DFT results

r2SCAN meta-GGA run on In₂GeSiO₇ (Cm), (010) plane strained biaxially by +2% finished: electron band mass = 0.31 m_0
DFT (PBEsol) run on ordered Hf₀.₅Zr₀.₅O₂ (Pc), +1.6% biaxial (001) strain at constant perpendicular cell length finished: electron band mass = 2.15 m_0